Simulation summary

| Formula | Symmetry | Case | Theory | Remark | Surface formation energy [J/m2] |
|---|---|---|---|---|---|
| CaCoPdGe2(100) surface | I-4m2, No. 119 | 8.1 Å slab | DFT-HSE06 | doubtful: it includes the strain energy of another functional's geometry | 1.30 |